* GaPt2YGe in P4/nmm, No. 129: DFT-r2SCAN average Bader volume per Y atom 15.5 Å3, average Bader volume per Pt atom 23.5 Å3, average Bader volume per Ga atom 14.0 Å3, average Bader volume per Ge atom 15.2 Å3
* CdNaKTe2 in I-4m2, No. 119: r2SCAN+rVV10 energy above the convex hull 46 meV atom⁻¹, cohesive energy of the solid 2.60 eV per atom, calculated density 4.32 g/cc, spin-orbit-corrected formation energy per atom -0.914 eV per atom